Simulation summary

Q: What does HSE give for monoclinic Pd2Mg2TeSeO12 (C2)?
A: The ⟨d⟩ from the Mg site to its 6 NNs is 2.157 angstrom.

Q: What does SCAN give for KMoOsO6 (P312) (on the lattice of KCrOsO6)?
A: The highest spin moment of any atom is 2.016 Bohr magnetons.

Q: What does SevenNet-0+D3(BJ) (machine-learned potential) give for La3AgO6 (P2/m)?
A: The volume is 15.4 A^3/atom.

Task: estimate the GGA-PBEsol result for monoclinic Ni4Pd3Pt (Cm) (spin-restricted).
Answer: DOS within ~0.4 eV of EF 2.091 states/eV per atom and total energy minus that of the run with ferromagnetic starting moments 70.96 meV per Ni atom

Q: What does GGA-PBEsol give for trigonal Mg4Cd2S3Se3 (P3m1)?
A: The single-crystal elastic constant C13 is 37.63 GPa, the single-crystal elastic constant C33 is 82.43 GPa, the single-crystal elastic constant C44 is 13.93 GPa, the Poisson's ratio νH in the Hill approximation is 0.362, the polycrystalline longitudinal sound velocity is 4.541 km/s and the polycrystalline shear wave velocity is 2.109 km/s.

Task: estimate the HSE result for trigonal W2ScNaO8 (P-3m1).
Answer: formation energy per atom -2.51 eV atom⁻¹

Q: What does rev-vdW-DF2 give for trigonal Sn3Hf2S4Se6 (P3m1) (under biaxial strain of +1.5% in the (0001) plane, other dimensions fixed)?
A: The calculated band gap Eg is 0.49 eV.

Task: estimate the LDA result for rhombohedral ordered Sn0.5Ge0.2Si0.3 (R3m).
Answer: DOS within ~0.2 eV of EF 0.086 states/eV per atom

Q: What does optPBE-vdW give for Cd2SnS3 (P-3m1) (remark: doubtful: the gap is so narrow that the bands may be crossed or inverted)?
A: The calculated lowest direct bandgap is 0.951 eV.

Task: estimate the TM result for monoclinic AuIrMo (P21/m).
Answer: volume 15.3 A^3/atom

Task: estimate the GGA-PBEsol result for tetragonal barium iron tantalate (Ba2FeTaO6) (P4/mmm) (remark: not the ground state).
Answer: volume 13.1 A^3/atom

Task: estimate the ωB97X result for trigonal ZnLiNaTe2 (P3m1) (under biaxial strain of +3% in the (0001) plane, other dimensions fixed).
Answer: calculated band gap Eg 5.58 eV